DFT results

When hexagonal LiAuTe (P6_3/mmc) is calculated with PET-MAD-S 1.6 (machine-learned potential), the lowest optical phonon frequency at Γ (imaginary shown as negative) is -88.37 1/cm.
When wurtzite BAs is calculated with r2SCAN meta-GGA, the lowest optical phonon frequency at Γ (imaginary shown as negative) is 138.8 1/cm.
We ran DFT (PBE) on a sheet of C (+1% in-plane uniaxial strain perpendicular to the shortest lattice vector, other dimensions fixed) and found that its lowest optical phonon frequency at Γ (imaginary shown as negative) is 874.8 1/cm.
When YNi2Si2 (I4/mmm) (on the lattice of YPd2Si2) is calculated with PET-MAD-S 1.6 (machine-learned potential), the lowest optical phonon frequency at Γ (imaginary shown as negative) is 125.6 1/cm.
When CdZnO2 (P3m1) (+1.2% biaxial strain in the (0001) plane) is calculated with PET-OMAD-S (machine-learned potential), the lowest optical phonon frequency at Γ (imaginary shown as negative) is 67.35 1/cm.
When tetragonal AuCuMn2As2 (P-4m2) is calculated with PET-OMat-S (machine-learned potential), the lowest optical phonon frequency at Γ (imaginary shown as negative) is 41.70 1/cm.
When rhombohedral ordered KCl0.5Br0.5 (R-3m) is calculated with DFT (PBE), the lowest optical phonon frequency at Γ (imaginary shown as negative) is 78.82 1/cm.
We ran DFT (PBE) on rhombohedral Al2O3 (R-3) (biaxially strained by -3% in the (0001) plane) and found that its lowest optical phonon frequency at Γ (imaginary shown as negative) is 277.2 1/cm, its direction-averaged optical dielectric constant is 3.092, its direction-averaged n(0) is 1.758 and its double refraction (ne − no) is -0.019. As measured, unstrained Al2O3 (corundum, R-3c) has a refractive index of 1.76 (average value). As measured, unstrained Al2O3 (phase not stated) has an electronic permittivity of 3.1 (from n squared). As measured, unstrained Al2O3 (sapphire, R-3c) has a size of the birefringence of 0.008 (single crystal, at 1053 nm).